DFT results

- Y5Si3 (P63/mcm), K substituting for Y (15-fold site), 1 in 20: r²SCAN+SOC N(E) within ~0.4 eV of EF 0.568 states/eV per atom
- SbAlTe3 (P21/m), (010) surface, 8.1 Å film: DFT-LDA ionization potential 5.46 eV
- MoVN2 (P-6m2, No. 187): PBEsol+DMFT largest paramagnetic-state d-shell local moment at long times 0.147 μB, largest instantaneous d-electron local moment 1.702 μB, mass enhancement m*/m 1.186
- Al5NiCo2 (I4mm, No. 107), (100) surface plane, 7.9 Å thick: HSE12 (remark: doubtful: it includes the strain energy of another functional's geometry) surface energy per unit area 1.53 J/m²
- AlPt2ScCa (I-4m2, No. 119), Al(Sc)^× defect, relative to the pure elements, supercell of 25 atoms: r²SCAN E_f 0.14 eV
- TlSe-type In0.5Ga0.5Te, Ge(Te) defect, 1 of 16 replaced: GGA-PBEsol substitutional energy 1.39 eV
- Ni2La2GeSi (P4mm, No. 99), As(Si) defect, 1 of 4 replaced: r²SCAN+rVV10+SOC substitutional energy -0.85 eV
- Ni2CoHf2Si4 (P3m1, No. 156), Si(i)^× defect, simulation box of 36 atoms: r²SCAN N(E) within ~0.4 eV of EF 0.411 states/eV per atom
- Si4CSn2Ge (P-4m2, No. 115): r²SCAN N(E) within ~0.4 eV of EF 0.205 states/eV per atom, E_mix (ref. Si4CGe3 and Si4CSn3, both P-4m2) 29.96 meV/atom
- CsTlIn2I4 (P2/m), neutral In vacancy (site 1 of 2), 32-atom cell: GGA-PBEsol average outward breathing displacement of the defect's nearest neighbours 0.199 angstrom, maximum host-atom displacement 0.271 angstrom
- Sr2MgCu3As4 (P-4m2), neutral As vacancy (site 1 of 3), 40-atom cell, from the pure elements: MS1 (remark: doubtful: it includes the strain energy of another functional's geometry) E_f 0.94 eV
- Au2Sr4N (I4/mmm, No. 139), (100) surface plane, 5.1 Å thick: GGA-PBEsol average nearest-neighbor distance ⟨dNN⟩ 2.673 angstrom, slab thickness between the outermost nuclei 2.938 angstrom, separation of the closest pair of atoms 2.411 angstrom